crystal, symmetry, functional, result, expt.
SrCrF5, No. 15, r2SCAN+U, K0 70 GPa, -
Mg3Ga8Al3, No. 71, DFT-r2SCAN, resistivity–mean free path product along the worst axis 12.4 ×10⁻¹⁶ Ω m², -
AsIF3, Pc, r2SCAN+rVV10, electric field gradient Vzz at As -27.2 ×10²¹ V/m²; quadrupole asymmetry parameter for arsenic 0.05; magnitude of the As quadrupole coupling constant 205 MHz; highest As NQR frequency 102 MHz; electric field gradient Vzz at I 94.2 ×10²¹ V/m²; quadrupole asymmetry parameter for iodine 0.33, -
B1 manganese(II) oxide, -, DFT-HSE06, maximum absolute site-projected moment within Mn spheres 4.26 μ_B, "ordered moment = 4.7 μB (rock-salt, for Mn)"